Computed values

formula  symmetry  theory  result
trigonal LiMn5Te6 (lithium manganese telluride)  P-31m  DFT (r2SCAN)  density ρ 6.01 g/cm^3; E_hull (compound itself excluded from the hull) 50 meV per atom; atomization energy per atom 3.22 eV/atom; density of states at the Fermi level 0.47 per eV per atom
tetragonal Pb2TiSi2O8  P4bm  DFT (r2SCAN)  density ρ 5.81 g/cm^3; E_hull (compound itself excluded from the hull) 34 meV per atom; atomization energy per atom 5.82 eV/atom